DFT results

hybrid DFT (HSE06) run on SiH2 in Cmcm finished: calculated energy gap = 4.09 eV
r²SCAN+rVV10 run on monoclinic VS₅ in C2/c finished: average volume per atom = 19.9 Å3/atom
DFT (r2SCAN) run on TiCu3 in Pmmn, (021) surface finished: work function = 4.42 eV
r²SCAN+rVV10 run on orthorhombic Cu₂CdSnTe₂S₂ in Fmm2 finished: average volume per atom = 25.1 Å3/atom